dissociative ionization of gas-phase GeHF2 by electron impact to give GeHF⁺ + F + 2e⁻ by ωB97M-V//ωB97X-D3(BJ) (remark: not checked against measurements) -> thermodynamic threshold (T = 0 K) 13.50 eV
gas-phase negative ion formation via e⁻ + WF2Cl3 → WF2Cl2⁻ + Cl by B2GP-PLYP-D3(BJ)//ωB97X-D3(BJ) (remark: not checked against measurements) -> thermodynamic threshold (T = 0 K) 0.90 eV
gas-phase dissociative electron attachment e⁻ + GaH2(OEt) → GaH(OEt)⁻ + H by ωB97M-V//ωB97X-D3(BJ) (remark: not checked against measurements) -> thermodynamic threshold (T = 0 K) 1.78 eV
gas-phase dissociative ionization e⁻ + Y(OMe)3 → Y(OMe)2 + OCH3⁺ (rearranged) + 2 e⁻ by B2GP-PLYP-D3(BJ)//ωB97X-D3(BJ) (remark: not checked against measurements) -> thermodynamic threshold (T = 0 K) 11.89 eV
dissociative electron attachment to gas-phase Ca(OH) giving OH⁻ and Ca by B2GP-PLYP-D3(BJ)//ωB97X-D3(BJ) (remark: not checked against measurements) -> thermodynamic threshold (T = 0 K) 2.25 eV
the gas-phase dissociative electron attachment e⁻ + ZnClI → ZnI⁻ + Cl by PBE0-D3(BJ)//ωB97X-D3(BJ) (remark: not checked against measurements) -> thermodynamic threshold (T = 0 K) 2.01 eV
gas-phase dissociative electron attachment e⁻ + AlH(NHtBu) → AlH⁻ + NHtBu by r²SCAN-D4//ωB97X-D3(BJ) (remark: not checked against measurements) -> thermodynamic threshold (T = 0 K) 2.55 eV
fragmentation of gaseous Nb(SH) into Nb⁻ and SH upon electron attachment by r²SCAN-D4//ωB97X-D3(BJ) (remark: not checked against measurements; an atom's spin-orbit lowering may be too small) -> thermodynamic threshold (T = 0 K) 3.08 eV
gas-phase dissociative attachment (e + Ru(NH2)3 → NH2 + Ru(NH2)2⁻) by B2GP-PLYP-D3(BJ)//ωB97X-D3(BJ) (remark: not checked against measurements; a structure keeps a stray imaginary mode) -> thermodynamic threshold (T = 0 K) 2.18 eV
dissociative ionization of gas-phase ZrH2F by electron impact to give ZrH2⁺ + F + 2e⁻ by CCSD(T)//ωB97X-D3(BJ) (remark: not checked against measurements) -> thermodynamic threshold (T = 0 K) 13.97 eV
gas-phase dissociative electron attachment e⁻ + P(NMe2) → P + NMe2⁻ by r²SCAN-D4//ωB97X-D3(BJ) (remark: not checked against measurements) -> thermodynamic threshold (T = 0 K) 2.27 eV
gas-phase negative ion formation via e⁻ + MoF2Cl2 → MoF2Cl⁻ + Cl by CCSD(T)//ωB97X-D3(BJ) (remark: not checked against measurements) -> thermodynamic threshold (T = 0 K) 1.51 eV
gas-phase negative ion formation via e⁻ + Mo(SiH3)F5 → Mo(SiH3)F4⁻ + F by ωB97M-V//ωB97X-D3(BJ) (remark: not checked against measurements) -> thermodynamic threshold (T = 0 K) 0.16 eV
the gas-phase ion-pair formation e⁻ + Nb(O)H → NbO⁺ + H⁻ + e⁻ by B2GP-PLYP-D3(BJ)//ωB97X-D3(BJ) (remark: not checked against measurements) -> thermodynamic threshold (T = 0 K) 9.26 eV
gas-phase ion-pair formation e⁻ + Te(NMe2)(OH) → Te(OH)⁻ + NMe2⁺ + e⁻ by ωB97M-V//ωB97X-D3(BJ) (remark: not checked against measurements; a ground state's spin is unsure; the ion is taken intact, though it has a lower isomer) -> thermodynamic threshold (T = 0 K) 8.98 eV
gas-phase dissociative attachment (e + SiH2(OSiH3) → SiH3O + SiH2⁻) by r²SCAN-D4//ωB97X-D3(BJ) (remark: not checked against measurements) -> thermodynamic threshold (T = 0 K) 3.23 eV
gas-phase dissociative ionization e⁻ + VMe2 → VMe⁺ + CH3 + 2 e⁻ by r²SCAN-D4//ωB97X-D3(BJ) (remark: not checked against measurements; a structure keeps a stray imaginary mode) -> thermodynamic threshold (T = 0 K) 9.24 eV
gas-phase dissociative ionization e⁻ + ReMe → Re⁺ + CH3 + 2 e⁻ by r²SCAN-D4//ωB97X-D3(BJ) (remark: not checked against measurements) -> thermodynamic threshold (T = 0 K) 9.57 eV
the gas-phase dissociative ionization e⁻ + PGMEA → CH3OCH2CHCH3⁺ (rearranged) + OAc + 2 e⁻, parent molecule: 1-methoxy-2-propyl acetate by ωB97M-V//ωB97X-D3(BJ) -> thermodynamic threshold (T = 0 K) 9.77 eV
the gas-phase dissociative ionization e⁻ + CF2ClBr → CF2Cl + Br⁺ + 2 e⁻ by CCSD(T)//ωB97X-D3(BJ) -> thermodynamic threshold (T = 0 K) 14.42 eV
gas-phase dissociative electron attachment e⁻ + ZnMe(NMe2) → ZnMe + NMe2⁻ by r²SCAN-D4//ωB97X-D3(BJ) (remark: not checked against measurements) -> thermodynamic threshold (T = 0 K) 2.35 eV
gas-phase ion-pair formation e⁻ + NbMe5 → NbMe4⁺ + CH3⁻ + e⁻ by r²SCAN-D4//ωB97X-D3(BJ) (remark: not checked against measurements) -> thermodynamic threshold (T = 0 K) 7.96 eV
gas-phase dissociative electron attachment e⁻ + GeMe2Cl → GeMeCl⁻ + CH3 by B2GP-PLYP-D3(BJ)//ωB97X-D3(BJ) (remark: not checked against measurements) -> thermodynamic threshold (T = 0 K) 0.71 eV
fragmentation of gaseous RhO(OH) into RhO and OH⁻ upon electron capture by ωB97M-V//ωB97X-D3(BJ) (remark: not checked against measurements) -> thermodynamic threshold (T = 0 K) 1.33 eV